Calculated properties

## tetragonal Cd$_{5}$OTe$_{4}$ (space group I$\bar{4}$m2, no. 119), -1.2% uniaxial strain parallel to [001]
evGW0@PBEsol results
theoretical band gap: 1.07 eV

## tetragonal ZrFe$_{2}$In (space group P4/mmm, no. 123)
DFT-PBEsol results
energy of formation: -0.05 eV/atom

## TlCuF3 (space group Pm-3m)
DFT-r2SCAN results
bulk modulus: 90 GPa

## SrNi3O4 (space group P4/mmm)
DFT-HSE06 results
largest spin moment on one atom: 0.001 μB

## orthorhombic CoAl$_{2}$SO$_{8}$ (space group Cmmm, no. 65), +1.6% biaxial strain parallel to (001)
DFT-r2SCAN results
largest spin moment on one atom: 0.774 μB
mean in-plane stress, positive in tension: 6.680 GPa

## orthorhombic La$_{2}$YBiO$_{4}$Te$_{2}$ (space group Amm2, no. 38), -1% uniaxial strain parallel to [010]
DFT-HSE06 results
theoretical band gap: 1.71 eV

## orthorhombic Ti$_{3}$TeSe (space group Cmcm, no. 63), lattice fixed to that of V$_{3}$TeSe
OFR2 results
remark: doubtful
density of states within about 0.2 eV of the Fermi level: 0.537 states/eV per atom

## monoclinic Sc$_{6}$Zn$_{6}$SnPb$_{2}$ (space group C2/m, no. 12)
DFT-r2SCAN results
density of states within about 0.4 eV of the Fermi level: 0.683 states/eV per atom

## Cd3HgTe4 (space group Pmm2)
r²SCANh results
theoretical smallest direct gap: 1.147 eV
experiment: Cd0.75Hg0.25Te (alloy, F-43m): optical gap 1.03 eV (film, electrodeposited, annealed at 300 C, optical absorption)

## Ba4SnGe3O12 (space group P1), -1% biaxial strain in the (001) plane
r²SCAN0 results
theoretical smallest direct gap: 5.776 eV

## α-nickel(II) molybdate (space group C2/m, no. 12)
DFT-HSE06 results
volume: 12.2 Å³/atom

## orthorhombic Fe$_{7}$Ni (space group Pmmm, no. 47)
MACE-MPA-0 (machine-learned potential) results
energy of formation: 0.01 eV/atom

## La4AsTe3 (space group Cmmm)
r²SCAN+SOC results
remark: doubtful: it includes the strain energy of another functional's geometry
energy of formation: -1.87 eV/atom

## orthorhombic BaCa$_{2}$Sn (space group Cmcm, no. 63)
DFT-r2SCAN results
bulk modulus: 22 GPa

## tetragonal BaPbMnO$_{4}$ (space group I4mm, no. 107)
vdW-DF results
net moment: 0.00 μB/atom

## rhombohedral ordered Mg$_{0.25}$Cd$_{0.25}$Zn$_{0.5}$O (space group R3m, no. 160), +2% strain along [0001], no Poisson relaxation
MACE-MPA-0 (machine-learned potential) results
energy relative to the unstrained cell: 3.325 meV/atom
uniaxial stress, positive in tension: 3.922 GPa

## trigonal Pt$_{2}$Ge$_{3}$ (space group P$\bar{3}$m1, no. 164)
BLYP results
density of states within about 0.2 eV of the Fermi level: 0.517 states/eV per atom

## Mn2IrCo2PdAl2 (space group Imma)
SevenNet-l3i5 (machine-learned potential) results
bulk modulus: 173 GPa

## rhombohedral BaZrN$_{2}$ (space group R$\bar{3}$m, no. 166), -0.8% biaxial strain parallel to (10$\bar{1}$0)
DFT-PBEsol results
volume: 15.4 Å³/atom

## ScAlCl$_{6}$, isolated sheet
DFT-HSE06 results
theoretical band gap: 5.38 eV

## trigonal ordered Ge$_{0.25}$Si$_{0.75}$ (space group P3m1, no. 156), lattice fixed to that of SnSi$_{3}$
DFT-HSE06 results
theoretical band gap: 1.00 eV

## monoclinic Hf$_{2}$TiRuO$_{8}$ (space group C2/m, no. 12)
DFT-PBEsol results
volume: 11.4 Å³/atom

## trigonal Co$_{5}$Ag$_{3}$ (space group P3m1, no. 156), magnetic ordering: ferromagnetic
DFT-PBEsol results
energy of formation: 0.29 eV/atom

## orthorhombic Ta$_{3}$W$_{2}$Mo$_{3}$ (space group Immm, no. 71), +2.4% uniaxial strain parallel to [010]
MACE-MPA-0 (machine-learned potential) results
volume: 16.8 Å³/atom

## tetragonal O (oxygen) (space group P4$_{2}$/mnm, no. 136)
SCAN+rVV10 results
theoretical band gap: 1.80 eV

## trigonal Ga$_{2}$In$_{4}$As$_{3}$Sb$_{3}$ (space group P3m1, no. 156)
PET-OMAD-S+D3(BJ) (machine-learned potential) results
elastic constant C44: 19.37 GPa
Poisson's ratio (Hill average): 0.319
Vickers hardness (empirical estimate): 3.169 GPa
longitudinal speed of sound in a polycrystal: 3.696 km/s
transverse speed of sound in a polycrystal: 1.907 km/s
elastic Debye temperature: 208.1 K

## orthorhombic TiAl$_{3}$Cu$_{12}$ (space group Fmm2, no. 42), +0.5% uniaxial strain parallel to [100]
DFT-r2SCAN results
density of states within about 0.4 eV of the Fermi level: 0.296 states/eV per atom
energy relative to the unstrained cell: 0.194 meV/atom
uniaxial stress, positive in tension: 1.185 GPa

## K7CuO4 (space group Imm2)
DFT (LDA) results
theoretical band gap: 0.00 eV

## tetragonal CdRuNi$_{2}$C (space group P4/mmm, no. 123)
MACE-MPA-0 (machine-learned potential) results
bulk modulus: 158 GPa

## rhombohedral La$_{3}$Au$_{3}$Sb$_{2}$AsH$_{3}$ (space group R3, no. 146)
PET-MAD-S 1.6 (machine-learned potential) results
energy of formation: -0.82 eV/atom

## tetragonal Ni$_{7}$Ga (space group I4/mmm, no. 139), lattice fixed to that of Fe$_{7}$Ga
BLYP results
theoretical band gap: 0.00 eV

## monoclinic ordered Cd$_{0.25}$Hg$_{0.25}$Zn$_{0.5}$Te (space group Pm, no. 6)
DFT-HSE06 results
volume: 32.0 Å³/atom